Computed values

crystal & symmetry & case & theory & remark & γ$_{surf}$ [J m⁻²] \\
\hline
(110) NbVRu$_2$ surface & No. 123 & 6.2 Å film & DFT-r2SCAN & - & 2.8 \\
(11$\bar{2}$0) SrMgAuAg surface & No. 160 & 7.0 Å film & r²SCAN+SOC & doubtful: it includes the strain energy of another functional's geometry & 0.8 \\
Sr3Cr2O8 & C2 & (100) surface, 8.6 Å film & DFT-r2SCAN & - & 0.7 \\
(311) L12 CrPt$_3$ surface & No. 221 & 4.7 Å film & DFT-r2SCAN & doubtful: it includes the strain energy of another functional's geometry & 2.2 \\